Within HISS, a defect pair of a magnesium-for-silicon substitution and a fluorine-for-oxygen substitution in α-quartz silica [P3221, trigonal] (spin state with total moment 1 μB for defect charge +2 and 0 μB for defect charge +1) (remark: it has rearranged away from the named sites; such values missed their lab check) is found to have an emission FWHM at 0 K for electron capture in charge state +2 of 0.75 eV.

Within r2SCAN + T-matrix and Boltzmann transport, Fe on In's site in ZnInGaO4 [R3m] (ordered model, charge +2, 3 unpaired electrons, no free-carrier scattering, 1e20 defects/cm³) (remark: this method missed its lab check on dopants that give free carriers; the defect's scattering is probably a little low; leaves out scattering by the defect's spin or reorientation; the change in the bonds probably reaches beyond the atoms calculated; the real, disordered material conducts heat much less well) is found to have a κL ∥ c at 300 K of 14.7 W/m·K.

An O atom (bonded to C; O-C 1.14 Å; one of 4 alike) of intact adsorbed dicobalt hexacarbonyl tert-butylacetylene on p(2×2)-O/Ir(111) (0.25 ML, fcc hollow) (surface coverage 0.98 nm⁻²) was studied in r2SCAN on r2SCAN+rVV10 geometries (remark: at best metastable, as a reacted form is lower; a charge-transfer final state, so the main line may lie higher), where its Bader charge on core-ionised O, counting the hole's positive charge equals -0.71 e and its increase in the adsorbate's Bader electron population with the core hole (an overestimate of the charge transfer) equals 0.87.

Within r²SCAN, an antimony-for-zinc substitution in zinc telluride (ZnTe) (spin state with total moment 1 μB for defect charge +2 and 0 μB for defect charge +1) (remark: one charge would lose its carrier to a band; such values missed their lab check) is found to have an E_rel (q = +2, from the q = +1 geometry) of 0.15 eV, a Huang-Rhys parameter for charge state +2, from the relaxed geometry of charge state +1 of 9.4, a ħΩ (charge +2, +2/+1 configuration coordinate) of 14 meV, an E_rel (q = +1, from the q = +2 geometry) of 0.17 eV, a Huang-Rhys parameter for charge state +1, from the relaxed geometry of charge state +2 of 10 and a ħΩ (charge +1, +2/+1 configuration coordinate) of 15 meV.

One Kr atom in organosilicate glass (SiCOH) with one methyl group to each Si (modelled as Si22C22O33H66) (at one cell's lowest site, centred 2.14 Å from the nearest atom of the undisturbed glass, closest contact Kr to H 2.91 Å, at rest) was studied in r2SCAN+rVV10 (remark: the glass is a bond-switching model), where its maximum guest harmonic frequency in the frozen-host approximation equals 50 cm⁻¹, its 2nd highest guest harmonic frequency in the frozen-host approximation equals 50 cm⁻¹ and its harmonic vibrational frequency of the guest's 3rd highest mode with the glass atoms frozen equals 20 cm⁻¹.

Mg diffusion along the (10-12)[1-210] symmetric tilt grain boundary in hcp Ru was studied in RPBE (remark: the same calculation in r2SCAN missed its lab check), where its migration barrier of the Mg_Ru–V_Ru complex in the [1-210] direction equals 2.43 eV, its migration barrier of the Mg_Ru–V_Ru complex in the [10-1-1] direction equals 2.88 eV and its energy barrier for Mg interstitial or interstitialcy migration along [1-210] equals 1.27 eV.

aluminum interstitial in amorphous Hf2Si2O5N2 (charge +1, Fermi level at the gap centre, ⟨lowest-energy site⟩ averaged over the simulation cells) was studied in r2SCAN+rVV10 on r2SCAN geometries (remark: not checked against measurements; a learned potential made the glass; charge or spin leaves the guest in some cells), where its solution energy with bulk aluminum as the reference state equals -1.38 eV and its solution energy relative to a free Al atom equals -5.12 eV.

Within r2SCAN+rVV10 on rev-vdW-DF2 geometries, an ordered monolayer of the alcohol C8H18O (R-OH → RO* + ½ H2, R = octyl) on clean Rh(111) single-crystal surface (coverage 4.6 molecules nm⁻², 2 per surface cell) (remark: this kind of calculation missed its lab check; such changes were mostly too negative) is found to have an overlayer-induced change in work function ΔW of -1.48 eV.

Within ωB97M-V/SMD//B3LYP-D4, the aqueous reaction in which HO2⁻, keeping its O-O bond, cleaves the Ti-N bond of TiF3-NH2, modelling the oxidized surface of a nitride of Ti (explicit solvation by 3 further H2O, 1 mol dm⁻³ etchant, mechanism in which the metal first coordinates the new ligand) (remark: this method missed its lab check; the change with temperature is unreliable; the metal has fewer neighbors than in many solids, so may react far more easily than its film; the metal may hold too few waters; ωB97M-V's barriers on metals are below measured ones) is found to have a Δ‡G at 80 °C (greatest increase from the reactants or any preceding local minimum) of 38.8 kJ/mol and a common logarithm of the transition-state theory (TST) rate per bond per second in 1 molar etchant at 80 °C of 7.1.

Cd on Ga's site next to Zn on Ga's site in wurtzite GaN [P63mc] (charge 0, spin 1, about C1 symmetry, nucleus: Ga with 4 N at 1.90 to 1.95 Å, 3.36 Å from the atom with the most spin) was studied in r2SCAN on HSE06 geometries (remark: the isotropic part lacks core polarization; in a test radical the isotropic part was over 25% off the all-electron value), where its Fermi contact term for ⁶⁹Ga equals -37.9 MHz and its axial hyperfine coupling constant b of ⁶⁹Ga (with A∥ = a + 2b) equals 0.67 MHz.

The etch step CF4(g) → CF2 (on 1 N) + 2 F (each on 1 Al), with the surface's Al-N formed, and Al-N parted (CF4 breaking its C-F bond) on bare AlN(10-10) slab (computational cell spanning 0.93 nm² in the surface plane) was studied in transition-state theory on RPBE//r2SCAN+rVV10 (remark: not checked against measurements; a lower path may exist; crowded by its periodic images), where its log10 of the reaction rate per free site in s⁻¹ from the gas phase at 1 Torr and 25 °C equals -14.7, its log10 of the reaction rate per free site in s⁻¹ from the gas phase at 1 Torr and 250 °C equals -6.8 and its log10 of the reaction rate per free site in s⁻¹ from the gas phase at 1 Torr and 600 °C equals -2.4.

One O atom captured by the C monovacancy in C1 N1 Ti2 [I41/amd, tetragonal] was studied in RPBE on rescaled r2SCAN geometries (remark: not checked against measurements; the lowest interstitial has a host atom off its site, which may take a high barrier to reach; in the undisturbed crystal it would dissolve less, bind to vacancies much more strongly and perhaps move faster; the lone vacancy reconstructs, with one N atom moved from its own site to a site of C), where its log10 of the vacancy concentration per host atom required to trap 50% of the O at 100 °C equals -64.8, its log10 of the vacancy concentration per host atom required to trap 50% of the O at 400 °C equals -35.8 and its log10 of the vacancy concentration per host atom required to trap 50% of the O at 800 °C equals -22.4.